Rb₂K₂BeAs₂ (R-3m), calculated at 300 K
functional: r2SCAN+rVV10
median free path (heat carriers): 10 nm
median speed (heat carriers): 1.6 km/s
median lifetime (heat carriers): 5.7 ps

orthorhombic lead bromide, valence-band holes
functional: HSE06 with spin–orbit coupling
Seebeck coefficient at 900 K (doping 1e+18 per cm³): 849 μV/K
Seebeck coefficient at 900 K (doping 1e+19 per cm³): 650 μV/K
Seebeck coefficient at 900 K (doping 1e+20 per cm³): 452 μV/K
Seebeck coefficient at 900 K (doping 1e+21 per cm³): 253 μV/K